Calculated properties

compound; case; theory; remark; result
Si(100)(2×1) with H–Si–Si–H dimers after replacement of H by Cl to a coverage of 5.1 × 10¹⁴ atoms/cm²; recoil ejection of SiCl from the surface, 1.18 nm² cell, 0 K, one simulation of a 9.554 eV kick along the outward normal to the whole SiCl unit, which is anchored by 3 Si-Si bonds and whose Si sits 1.93 Å below the top atom; r2SCAN molecular dynamics; -; "gain in potential energy (at 9.71 fs) 0.95 eV; gain in potential energy (at 20.17 fs) 2.78 eV; gain in potential energy (at 33.78 fs) 4.80 eV; gain in potential energy (at 49.14 fs) 5.99 eV; gain in potential energy (at 68.94 fs) 6.62 eV; gain in potential energy (at 93.14 fs) 6.59 eV"
clean (111) surface of platinum; one impact of a neutral 4 eV Xe atom, target at 0 K, bombarded at 45° to the normal, line of incidence 1.17 and 1.94 Å from two Pt atoms in the top surface plane, depth zero at the highest host atom, negative on the vacuum side; r2SCAN molecular dynamics; one trajectory, not a mean; "gain in potential energy (at 149.3 fs) 1.82 eV; gain in potential energy (at 179.3 fs) 1.25 eV; gain in potential energy (at 215.3 fs) 1.14 eV; gain in potential energy (at 251.3 fs) 1.05 eV; gain in potential energy (at 323.3 fs) 0.73 eV; gain in potential energy (at 359.3 fs) 0.57 eV"